Computed values

Crystal  Space group  Case  Functional  Remark  Result
HfZrAsP  P-3m1  (11-20) surface, 9.2 Å film  MACE-MPA-0 (machine-learned potential)  -  surface energy γ 1.54 J/m^2
PdPt2Sb2(10-11)  R-3m  t_film = 10.3 Å  r2SCAN+SOC  -  electron work function 4.82 eV
LiPdH(110)  P4/mmm  t_film = 3.9 Å  HSE06  -  E_vac − E_CBM 4.38 eV
L21 TiCu2Al  -  titanium-site iron (Fe_Ti), 1 out of 8  AM05  doubtful: it includes the strain energy of another functional's geometry  substitution energy E_sub 1.49 eV